Relaxed structures from a DFT study of F on P's site in InAlP2 (P-4m2)

They can include metastable forms and reference structures, such as a clean host or a free molecule. Learned potentials proposed many of the starting structures, and made any amorphous part.

A periodic cell (Al12FIn12P23, charge -2), relaxed in DD-RSH-CAM with forces of up to 0.60 eV/Å left:
48
Lattice="-4.0164 -8.0328 -5.6938 4.0164 -8.0328 5.6938 -8.0328 4.0164 5.6938" pbc="T T T"
F -3.018 -6.087 -3.62
Al -6.098 -5.754 -3.091
P -5.969 -7.848 -1.709
P -2.023 -12.095 -1.596
P -1.896 -8.103 -1.474
P -1.93 -3.999 -1.472
P -6.066 -3.95 -1.516
In -7.931 -8.008 -0.056
In -4.012 -8.005 -0.063
In -8.047 -4.02 0.041
In -4.018 -4.022 -0.008
In -0.51 -12.888 0.42
P -0.025 -10.387 1.463
P -4.028 -10.027 1.489
P -0.004 -6.052 1.487
P -3.954 -1.983 1.523
P 0.08 -1.75 1.476
P -7.992 -6.047 1.571
P -4.046 -6.034 1.551
P -7.882 -1.984 1.562
Al 1.927 -10.124 2.78
Al -1.99 -10.047 2.784
Al -10.016 -6.044 2.848
Al -2.008 -5.998 2.799
Al 1.979 -6.049 2.812
Al -1.924 -1.888 2.776
Al -5.996 -10.015 2.869
Al -6.019 -6.151 2.936
Al -5.923 -2.033 2.866
Al -9.688 -2.033 3.065
P 1.946 -8.111 4.022
P -2.035 -3.94 4.046
P -5.952 -12.096 4.062
P -2.05 -8.021 4.072
P -6.004 -4.067 4.142
P -5.987 -0.013 4.153
P -6.237 -8.116 4.276
In -8.023 -11.632 5.498
In -4.1 -8.045 5.614
In -0.024 -8.036 5.609
In -0.037 -4.008 5.612
In -3.993 -4.017 5.691
In -7.957 -4.215 5.79
In -7.962 0.119 5.775
P -4.069 -6.055 7.218
P -0.149 -6.03 7.151
P -3.994 -1.995 7.228
Al -2.063 -6.068 8.5

A periodic cell (Al12FIn12P23, charge +2), relaxed in HSE06 with forces of up to 0.41 eV/Å left:
48
Lattice="-4.0164 -8.0328 -5.6938 4.0164 -8.0328 5.6938 -8.0328 4.0164 5.6938" pbc="T T T"
Al -6.071 -6.03 -2.964
P -2.103 -12.05 -1.584
P -6.004 -7.998 -1.615
P -6.002 -4.062 -1.611
P -2.014 -8.058 -1.527
P -2.012 -4.009 -1.526
In -8.003 -8.025 -0.044
In -4.057 -8.011 0.001
In -7.98 -4.073 -0.018
In -4.052 -4.053 0.01
F -0.761 -14.062 1.514
P -4.042 -10.026 1.527
P -8.003 -6.048 1.539
P -7.924 -2.023 1.493
P -3.998 -2.019 1.51
P -0.028 -10.077 1.597
P -4.029 -6.038 1.559
P -0.012 -6.024 1.55
P -0.001 -1.971 1.585
Al -6.045 -10.035 2.814
Al -9.998 -6.011 2.811
Al -2.024 -6.024 2.847
Al -2.07 -10.055 2.859
Al -6.021 -6.022 2.863
Al -5.954 -2.012 2.856
Al -2.038 -2 2.852
Al -9.524 -2.02 3.161
P -2.034 -8.038 4.121
P 1.919 -8.022 4.11
P -2.029 -4.011 4.118
P -6.021 0.001 4.144
P -5.997 -12.012 4.158
P -6.007 -8.064 4.165
P -6.028 -4.018 4.151
In -8.097 -7.789 5.5
In -3.997 -7.995 5.71
In -0.069 -8.029 5.703
In -8.002 -4.029 5.726
In -4.016 -4.006 5.682
In -0.072 -4.004 5.7
In -7.994 0.01 5.719
P -4.021 -6 7.242
P -0.071 -6.012 7.222
P -4.014 -1.992 7.207
Al -6.006 -6.043 8.52
Al -6.013 -2.001 8.491
Al -2.034 -6.025 8.554
In -4.071 -4.25 11.193

A periodic cell (Al12FIn12P23, charge +1, atomic moments summing to 0.4 μB), relaxed in HSE06:
48
Lattice="-4.0164 -8.0328 -5.6938 4.0164 -8.0328 5.6938 -8.0328 4.0164 5.6938" pbc="T T T"
F -4.022 -6.011 -3.199
Al -5.877 -6.017 -2.697
Al -2.149 -6.017 -2.707
P -2.068 -12.058 -1.651
P -5.995 -8.05 -1.52
P -2.039 -8.062 -1.544
P -6 -3.988 -1.502
P -2.038 -3.976 -1.534
In -4.007 -8.058 0.047
In -8.049 -4.006 0.014
In -4.009 -3.975 0.063
P 0.013 -10.163 1.491
P -3.978 -10.071 1.547
P -8.041 -6.026 1.524
P -4.009 -6.023 1.546
P -0.024 -6.028 1.485
P -0.031 -1.888 1.495
P -8.204 -2.001 1.564
P -4.067 -1.977 1.586
Al -1.973 -10.056 2.843
Al -6.007 -10.047 2.782
Al -10.06 -5.999 2.787
Al -6.029 -6.011 2.817
Al -2.001 -6.032 2.84
Al -6.125 -2.002 2.841
Al -2.025 -1.995 2.84
P 1.952 -8.04 4.042
P -5.965 -12.048 4.071
P -5.972 -8.049 4.077
P -1.981 -8.045 4.141
P -6.04 -4.017 4.121
P -1.98 -4.017 4.123
P -6.038 0.012 4.12
In -8.043 -8.054 5.484
In -4.007 -4.02 5.645
In -4.003 -8.047 5.682
In 0.024 -8.034 5.699
In -8.033 -4.062 5.673
In 0.021 -4.032 5.687
In -8.033 0.047 5.677
In -4.033 0.005 5.668
P -3.952 -6.024 7.201
P 0.188 -6.026 7.25
P -4.007 -2.014 7.19
Al -6.038 -2.015 8.446
Al -5.987 -6.055 8.467
Al -1.917 -6.041 8.49
In -4.024 -4.004 11.175

A periodic cell (Al12FIn12P23), relaxed in HSE06:
48
Lattice="-4.0164 -8.0328 -5.6938 4.0164 -8.0328 5.6938 -8.0328 4.0164 5.6938" pbc="T T T"
F -4.009 -6.001 -2.992
Al -5.886 -6.013 -2.663
Al -2.126 -6.009 -2.651
P -2.011 -12.058 -1.672
P -6.009 -8.057 -1.505
P -2.014 -8.077 -1.532
P -6.02 -3.973 -1.487
P -2.023 -3.949 -1.514
In -3.948 -12.079 -0.049
In -3.997 -8.062 0.042
In -8.103 -3.992 -0.009
In 0.003 -3.89 0.012
In -4.013 -3.966 0.064
P 0.026 -10.31 1.425
P -0.029 -6.031 1.439
P -0.026 -1.745 1.437
P -3.956 -10.089 1.523
P -8.058 -6.011 1.513
P -4.016 -6.023 1.546
P -8.212 -1.991 1.564
P -4.062 -1.962 1.587
Al -5.978 -10.054 2.778
Al -1.932 -10.073 2.805
Al -10.089 -6.001 2.772
Al -6.048 -6.033 2.817
Al -1.987 -6.037 2.82
Al -6.129 -1.997 2.841
Al -1.988 -1.978 2.811
P 1.993 -8.047 4.03
P -6.034 -12.047 4.071
P -6.025 -8.058 4.073
P -1.972 -8.058 4.119
P -6.042 -4.025 4.112
P -1.965 -4.012 4.1
P -6.049 0.025 4.116
In -8.066 -11.597 5.582
In -8.051 -8.498 5.577
In -4.029 -8.052 5.636
In -3.996 -4.016 5.63
In 0.055 -8.029 5.668
In -8.02 -4.143 5.697
In -4.05 -0.002 5.68
P -3.961 -6.035 7.177
P 0.191 -6.027 7.25
P -4.007 -2.023 7.197
Al -6.011 -6.051 8.445
Al -6.07 -2.022 8.441
Al -1.931 -6.021 8.484

A periodic cell (Al12FIn12P23, charge -1, atomic moments summing to 0.4 μB), relaxed in HSE06 with forces of up to 0.17 eV/Å left:
48
Lattice="-4.0164 -8.0328 -5.6938 4.0164 -8.0328 5.6938 -8.0328 4.0164 5.6938" pbc="T T T"
F -3.706 -6.055 -2.975
Al -5.799 -5.882 -3.013
Al -1.958 -6.041 -2.583
P -2.044 -12.083 -1.661
P -5.972 -7.931 -1.661
P -6.017 -3.992 -1.556
P -1.939 -8.123 -1.483
P -1.959 -3.957 -1.473
In -4.019 -8.06 -0.03
In -8.063 -4.029 -0.038
In -4.026 -3.994 0.018
In -0.244 -12.654 0.097
P 0.009 -10.321 1.46
P -4.005 -10.073 1.498
P -8.037 -6.044 1.504
P -4.049 -6.046 1.526
P -0.025 -6.045 1.466
P -4.051 -1.977 1.543
P 0.011 -1.763 1.461
P -8.144 -2.016 1.551
Al -1.971 -10.062 2.79
Al -6.006 -10.048 2.808
Al -10.052 -6.025 2.795
Al -2.021 -6.031 2.799
Al -6.088 -2.023 2.829
Al -1.987 -1.938 2.788
Al -6.059 -6.1 2.857
P -6.004 -12.086 4.044
P 1.975 -8.062 4.046
P -2.035 -8.047 4.101
P -6.035 -4.055 4.109
P -2.013 -3.987 4.061
P -6.033 0.001 4.106
P -6.173 -8.101 4.179
In -8.035 -11.647 5.563
In -4.096 -8.058 5.626
In -0.003 -8.019 5.638
In -4.007 -4.022 5.641
In -0.001 -4.048 5.623
In -3.972 0.012 5.598
In -7.973 -4.176 5.746
In -7.977 0.116 5.742
P -4.023 -6.047 7.181
P 0.056 -6.026 7.201
P -4.004 -2.001 7.174
Al -1.984 -6.053 8.448
Al -6.044 -6.064 8.474
Al -6.059 -2.034 8.453

A periodic cell (Al12FIn12P23, charge -2), relaxed in HSE06 with forces of up to 0.30 eV/Å left:
48
Lattice="-4.0164 -8.0328 -5.6938 4.0164 -8.0328 5.6938 -8.0328 4.0164 5.6938" pbc="T T T"
F -3.02 -6.091 -3.614
Al -6.101 -5.751 -3.09
P -5.967 -7.85 -1.702
P -2.036 -12.098 -1.596
P -1.893 -8.107 -1.465
P -1.927 -3.997 -1.463
P -6.065 -3.948 -1.51
In -7.93 -8.006 -0.056
In -4.008 -8.004 -0.061
In -8.047 -4.018 0.039
In -4.017 -4.021 -0.007
In -0.534 -12.898 0.423
P -0.024 -10.382 1.462
P -4.025 -10.028 1.481
P -0.005 -6.05 1.48
P -4.044 -6.033 1.545
P -3.953 -1.982 1.517
P 0.08 -1.753 1.472
P -7.992 -6.045 1.564
P -7.879 -1.985 1.561
Al 1.929 -10.125 2.78
Al -1.989 -10.046 2.785
Al -10.016 -6.045 2.848
Al -2.007 -6 2.799
Al 1.977 -6.049 2.807
Al -1.922 -1.889 2.776
Al -5.994 -10.016 2.864
Al -6.019 -6.149 2.932
Al -5.92 -2.032 2.865
Al -9.675 -2.033 3.08
P 1.941 -8.11 4.02
P -5.95 -12.094 4.063
P -2.05 -8.021 4.08
P -6.005 -4.066 4.147
P -2.039 -3.942 4.05
P -5.986 -0.013 4.158
P -6.226 -8.117 4.272
In -8.025 -11.627 5.49
In -4.099 -8.045 5.617
In -0.022 -8.035 5.608
In -0.044 -4.01 5.611
In -3.995 -4.018 5.69
In -7.956 -4.216 5.792
In -7.96 0.12 5.776
P -0.151 -6.029 7.146
P -4.068 -6.054 7.213
P -3.994 -1.995 7.22
Al -2.063 -6.067 8.501

A periodic cell (Al12FIn12P23, charge +2), relaxed in DD-RSH-CAM with forces of up to 0.34 eV/Å left:
48
Lattice="-4.0164 -8.0328 -5.6938 4.0164 -8.0328 5.6938 -8.0328 4.0164 5.6938" pbc="T T T"
Al -6.05 -6.002 -2.993
P -2.096 -12.051 -1.585
P -6.003 -7.981 -1.641
P -6.003 -4.056 -1.616
P -2.023 -8.059 -1.538
P -2.001 -4.013 -1.529
In -4.07 -8.004 -0.007
In 0.015 -8.043 0.03
In -7.984 -4.094 -0.014
In -4.045 -4.047 0.006
F -0.756 -13.983 1.492
P -4.045 -10.021 1.531
P -7.924 -2.037 1.498
P -4 -2.02 1.523
P -0.029 -10.077 1.603
P -8.004 -6.063 1.551
P -4.026 -6.033 1.563
P -0.012 -6.027 1.565
P 0.001 -1.959 1.594
Al -6.045 -10.041 2.818
Al -10 -6.016 2.813
Al -2.074 -10.051 2.86
Al -6.015 -6.027 2.861
Al -2.027 -6.022 2.853
Al -5.957 -2.018 2.861
Al -2.038 -1.996 2.853
Al -9.531 -2.023 3.153
P -5.995 -12.023 4.149
P -2.043 -8.038 4.12
P 1.925 -8.026 4.108
P -6.035 -4.026 4.148
P -2.031 -4.007 4.118
P -6.021 -0.004 4.142
P -6.014 -8.067 4.158
In -8.093 -7.79 5.508
In -3.981 -0.002 5.649
In -4.012 -8.007 5.713
In -0.073 -8.036 5.698
In -4.022 -4.014 5.685
In -0.067 -4.002 5.704
In -7.988 0.012 5.738
P -0.062 -6.016 7.222
P -4.014 -2 7.218
P -4.021 -6.011 7.252
Al -6.007 -6.046 8.521
Al -6.012 -2.004 8.498
Al -2.026 -6.035 8.55
In -4.063 -4.242 11.195

A periodic cell (Al12FIn12P23, charge +1, atomic moments summing to 0.4 μB), relaxed in DD-RSH-CAM with forces of up to 0.29 eV/Å left:
48
Lattice="-4.0164 -8.0328 -5.6938 4.0164 -8.0328 5.6938 -8.0328 4.0164 5.6938" pbc="T T T"
F -4.013 -5.983 -3.165
Al -5.86 -6.021 -2.697
Al -2.153 -6.019 -2.698
P -2.062 -12.055 -1.654
P -5.996 -8.052 -1.527
P -2.038 -8.066 -1.544
P -6.007 -3.997 -1.508
P -2.037 -3.976 -1.541
In -4.01 -8.064 0.049
In -8.057 -4.001 0.017
In -4.016 -3.977 0.055
P 0.009 -10.157 1.501
P -3.974 -10.077 1.547
P -8.043 -6.028 1.528
P -0.022 -6.013 1.489
P -0.033 -1.88 1.504
P -4.008 -6.026 1.552
P -8.207 -1.999 1.577
P -4.074 -1.979 1.59
Al -6.003 -10.056 2.779
Al -1.979 -10.061 2.848
Al -10.06 -5.998 2.785
Al -6.03 -6.022 2.81
Al -1.999 -6.03 2.837
Al -6.126 -2.005 2.847
Al -2.031 -1.993 2.835
P 1.952 -8.039 4.034
P -5.968 -12.052 4.064
P -5.976 -8.059 4.07
P -1.979 -8.045 4.128
P -6.043 -4.029 4.107
P -1.979 -4.014 4.111
P -6.032 0.013 4.109
In -8.039 -8.057 5.496
In -4.011 -4.02 5.632
In -4.003 -8.054 5.678
In 0.026 -8.032 5.7
In -8.029 -4.049 5.676
In 0.02 -4.042 5.685
In -4.029 -0.002 5.672
In -8.029 0.066 5.671
P -3.955 -6.026 7.201
P -4.005 -2.021 7.2
P 0.196 -6.029 7.262
Al -6.039 -2.013 8.447
Al -5.986 -6.054 8.466
Al -1.917 -6.042 8.485
In -4.025 -3.985 11.18

A periodic cell (Al12FIn12P23), relaxed in DD-RSH-CAM with forces of up to 0.19 eV/Å left:
48
Lattice="-4.0164 -8.0328 -5.6938 4.0164 -8.0328 5.6938 -8.0328 4.0164 5.6938" pbc="T T T"
F -4.073 -6.023 -2.957
Al -2.192 -6.013 -2.664
Al -5.926 -6.021 -2.637
P -2 -12.058 -1.673
P -6.014 -8.07 -1.499
P -2.023 -8.074 -1.543
P -6.033 -3.97 -1.49
P -2.035 -3.957 -1.534
In -3.943 -12.08 -0.05
In -3.996 -8.066 0.049
In -8.112 -3.978 -0.008
In -4.021 -3.968 0.055
P 0.031 -10.288 1.433
P -0.023 -6.023 1.446
P -3.946 -10.092 1.53
P -8.047 -6.004 1.517
P -0.025 -1.759 1.45
P -4.008 -6.022 1.55
P -8.233 -1.989 1.585
P -4.065 -1.966 1.587
Al -5.969 -10.054 2.776
Al -1.928 -10.073 2.808
Al -10.077 -6.002 2.771
Al -6.038 -6.037 2.817
Al -1.983 -6.037 2.819
Al -6.132 -1.997 2.836
Al -1.993 -1.98 2.81
P 1.994 -8.044 4.02
P -6.032 -12.045 4.062
P -6.006 -8.062 4.069
P -1.964 -8.057 4.11
P -6.027 -4.025 4.097
P -1.954 -4.013 4.088
P -6.038 0.022 4.106
In -8.064 -11.612 5.587
In -8.029 -8.483 5.589
In -4.012 -8.06 5.649
In -3.984 -4.009 5.621
In 0.059 -8.027 5.666
In -8.012 -4.12 5.677
In -4.045 0 5.69
In -8.029 0.124 5.685
P -3.955 -6.031 7.177
P -3.999 -2.024 7.203
P 0.182 -6.027 7.256
Al -6.002 -6.05 8.441
Al -6.06 -2.018 8.439
Al -1.933 -6.021 8.485

A periodic cell (Al12FIn12P23, charge -1, atomic moments summing to 0.5 μB), relaxed in DD-RSH-CAM with forces of up to 0.26 eV/Å left:
48
Lattice="-4.0164 -8.0328 -5.6938 4.0164 -8.0328 5.6938 -8.0328 4.0164 5.6938" pbc="T T T"
F -3.705 -6.024 -3.052
Al -5.797 -5.881 -3.024
Al -1.979 -6.032 -2.613
P -2.051 -12.075 -1.654
P -5.971 -7.929 -1.672
P -6.016 -3.998 -1.56
P -1.945 -8.107 -1.497
P -1.97 -3.962 -1.48
In -4.024 -8.053 -0.037
In -8.069 -4.04 -0.045
In -4.031 -3.999 0.024
In -0.218 -12.641 0.07
P 0.007 -10.329 1.47
P -3.999 -10.061 1.506
P -8.031 -6.044 1.513
P -4.043 -6.048 1.542
P -0.026 -6.045 1.472
P -4.049 -1.977 1.549
P 0.015 -1.766 1.467
P -8.145 -2.032 1.558
Al -1.971 -10.066 2.798
Al -6.001 -10.05 2.808
Al -10.047 -6.02 2.798
Al -2.017 -6.027 2.81
Al -6.086 -2.026 2.831
Al -1.985 -1.938 2.79
Al -6.054 -6.096 2.861
P -6.018 -12.084 4.046
P 1.961 -8.063 4.035
P -2.039 -8.049 4.095
P -6.034 -4.054 4.11
P -1.999 -3.983 4.066
P -6.022 -0.007 4.107
P -6.149 -8.102 4.171
In -8.056 -11.65 5.558
In -4.086 -8.071 5.644
In -0.015 -8.016 5.639
In -4.003 -4.021 5.638
In -3.962 0.006 5.609
In 0.002 -4.052 5.652
In -7.984 0.111 5.729
In -7.977 -4.179 5.751
P -4.021 -6.047 7.189
P 0.048 -6.037 7.22
P -4.006 -2.007 7.188
Al -6.042 -6.07 8.474
Al -1.988 -6.056 8.459
Al -6.063 -2.026 8.459

A periodic cell (Al12FIn12P23, charge -2), relaxed in DD-RSH-CAM with forces of up to 0.22 eV/Å left:
48
Lattice="-4.0164 -8.0328 -5.6938 4.0164 -8.0328 5.6938 -8.0328 4.0164 5.6938" pbc="T T T"
F -2.989 -6.097 -3.577
Al -6.103 -5.752 -3.098
P -5.972 -7.85 -1.714
P -2.021 -12.099 -1.588
P -1.89 -8.114 -1.465
P -1.927 -3.996 -1.465
P -6.074 -3.948 -1.522
In -7.937 -8.018 -0.061
In -4.016 -7.996 -0.07
In -8.052 -4.028 0.039
In -4.025 -4.015 -0.009
In -0.497 -12.892 0.434
P -0.027 -10.373 1.475
P -4.03 -10.021 1.482
P -0.003 -6.051 1.496
P -4.045 -6.029 1.548
P -3.956 -1.973 1.516
P 0.082 -1.761 1.483
P -7.997 -6.051 1.565
P -7.877 -1.996 1.571
Al 1.93 -10.123 2.783
Al -1.999 -10.043 2.785
Al -2.01 -5.997 2.797
Al 1.98 -6.046 2.813
Al -1.929 -1.885 2.771
Al -5.997 -10.018 2.859
Al -6.022 -6.147 2.923
Al -10.011 -6.049 2.851
Al -5.918 -2.03 2.862
Al -9.661 -2.038 3.095
P 1.947 -8.107 4.022
P -2.038 -3.938 4.038
P -5.958 -12.094 4.057
P -2.06 -8.018 4.068
P -6.003 -4.066 4.133
P -5.989 -0.01 4.144
P -6.223 -8.116 4.257
In -8.019 -11.639 5.51
In -4.104 -8.061 5.623
In -0.035 -8.028 5.598
In -0.044 -4.002 5.609
In -3.995 -4.018 5.686
In -7.948 -4.207 5.79
In -7.959 0.112 5.776
P -0.156 -6.024 7.147
P -4.073 -6.057 7.215
P -3.998 -2 7.225
Al -2.067 -6.064 8.492
